Computed values

SiH2Cl2 adsorbed on Mo(110), with half a layer of O in threefold hollows (2×1), coverage 0.89 per nm², reacted: split into SiH2Cl (on O) and Cl (on Mo), 1 Si-Cl bond opened
functional: r2SCAN+rVV10
remark: not checked against measurements; other products may be lower
reactive chemisorption energy, gas-phase reference (negative = exothermic): -1.93 eV

CF3COOH on H-precovered Ru(0001) at one monolayer, H in fcc hollows, coverage 0.99 per nm², reacted: C2H2O2F3 (with H from the surface, on Ru)
functional: r2SCAN+rVV10
remark: not checked against measurements; other products may be lower
reactive chemisorption energy, gas-phase reference (negative = exothermic): -0.58 eV

OH adsorbed on bare TiN(111), ending in Ti, coverage 1.08 per nm², reacted: split into O (on Ti) and H (on Ti), 1 O-H bond opened
functional: rev-vdW-DF2
remark: the same calculation in r2SCAN+rVV10 missed its lab check; other products may be lower
reactive chemisorption energy, gas-phase reference (negative = exothermic): -7.62 eV

CO2 on an initially clean (110) surface of NiAl, coverage 1.08 per nm², reacted: split into O (on Al and Ni) and CO (on Ni), 1 C-O bond opened
functional: vdW-DF2
remark: the same calculation in r2SCAN+rVV10 missed its lab check; other products may be lower
reactive chemisorption energy, gas-phase reference (negative = exothermic): -1.35 eV

InMe3 adsorbed on Ge(100)-(2×1), with one OH and one H on each dimer, and every OH on the same side of the row, coverage 0.78 per nm², reacted: split into InC2H6 (on O) and CH3 (on Ge), 1 In-C bond opened
functional: HSE06-D3//r2SCAN+rVV10
remark: not checked against measurements; other products may be lower
reactive chemisorption energy, gas-phase reference (negative = exothermic): -1.61 eV

Br2/Si(100)-(2×1)-H (one H bonded to each dimer atom), coverage 0.85 per nm², reacted: split into 2 × Br (on Si), 1 Br-Br bond opened
functional: r2SCAN+rVV10
remark: not checked against measurements; other products may be lower
reactive chemisorption energy, gas-phase reference (negative = exothermic): -2.86 eV

XeF2 adsorbed on α-cristobalite SiO2(101) with 2.4 OSiMe3 and 2.4 OH per nm², coverage 0.61 per nm², reacted: split into Xe (unbound), F (on Si) and CH3F (with CH3 from the surface, unbound), 2 Xe-F bonds opened
functional: HSE06-D3//r2SCAN+rVV10
remark: not checked against measurements; one of several forms of this termination; other products may be lower
reactive chemisorption energy, gas-phase reference (negative = exothermic): -5.52 eV

ZnEt2 adsorbed on amorphous Al2O3 with 7.2 F per nm², coverage 0.45 per nm², reacted: split into ZnC2H5 (on O) and C2H5 (on Al), 1 Zn-C bond opened
functional: RPBE-D3//r2SCAN+rVV10
remark: not checked against measurements; one small patch, and a learned potential made the glass; the surface is metastable, as it has a lower form; other products may be lower
reactive chemisorption energy, gas-phase reference (negative = exothermic): -1.54 eV

trimethylchlorosilane (TMCS) adsorbed on clean Rh(111), coverage 1.01 per nm², reacted: split into SiC2H6 (on Rh), CH3 (on Rh) and Cl (on Rh), 1 Si-C and 1 Si-Cl bonds opened
functional: rev-vdW-DF2
remark: the same calculation in r2SCAN+rVV10 missed its lab check; other products may be lower
reactive chemisorption energy, gas-phase reference (negative = exothermic): -1.65 eV

CF2 adsorbed on 4H-SiC(0001), with one H on each top Si atom, coverage 1.02 per nm², reacted: CHF2 (with H from the surface, on Si)
functional: rev-vdW-DF2//r2SCAN+rVV10
remark: not checked against measurements; other products may be lower
reactive chemisorption energy, gas-phase reference (negative = exothermic): -2.36 eV

HCHO on the hydroxylated (001) facet of anatase-phase TiO2 carrying 4.7 terminal OH groups per nm², coverage 0.78 per nm², reacted: CH3O2 (with OH from the surface, on Ti)
functional: r2SCAN+rVV10
remark: not checked against measurements; the real surface's reconstruction is left out; other products may be lower
reactive chemisorption energy, gas-phase reference (negative = exothermic): -1.13 eV

Si2Cl6 adsorbed on bare C54-TiSi2(001), coverage 0.64 per nm², reacted: split into Si2Cl2 (on Si and Ti), 3 × Cl (on Ti) and Cl (on Si and Ti), 4 Si-Cl bonds opened
functional: r2SCAN+rVV10
remark: not checked against measurements; the thin slab distorts; the surface is metastable, as it has a lower form; other products may be lower
reactive chemisorption energy, gas-phase reference (negative = exothermic): -4.80 eV

XeF2 adsorbed on hydroxylated monoclinic HfO2(-111), with 2.3 terminal OH, 2.3 bridging OH and 2.3 H2O per nm², coverage 0.76 per nm², reacted: split into Xe (unbound) and 2 × F (on Hf), 2 Xe-F bonds opened
functional: rev-vdW-DF2//r2SCAN+rVV10
remark: not checked against measurements; other products may be lower
reactive chemisorption energy, gas-phase reference (negative = exothermic): -2.30 eV

BBr3(ads) on clean Cu(111), coverage 1.14 per nm², reacted: split into BBr2 (on Cu) and Br (on Cu), 1 B-Br bond opened
functional: r2SCAN+rVV10
remark: this method missed its lab check; other products may be lower
reactive chemisorption energy, gas-phase reference (negative = exothermic): -1.87 eV

SiMe3Cl adsorbed on hydroxylated β-Ga2O3(010), with 5.8 terminal OH and 5.8 bridging OH per nm², coverage 0.73 per nm², reacted: split into SiC3H9 (on O) and Cl (on Ga), 1 Si-Cl bond opened
functional: r2SCAN+rVV10
remark: not checked against measurements; other products may be lower
reactive chemisorption energy, gas-phase reference (negative = exothermic): -1.75 eV

H2S on clean Si0.5Ge0.5(100), p(2×2) reconstruction with asymmetric (buckled) dimers, coverage 0.82 per nm², reacted: split into SH (on Si) and H (on Ge), 1 S-H bond opened
functional: RPBE-D3//r2SCAN+rVV10
remark: the same calculation in r2SCAN+rVV10 missed its lab check; one random arrangement of the alloy; other products may be lower
reactive chemisorption energy, gas-phase reference (negative = exothermic): -1.74 eV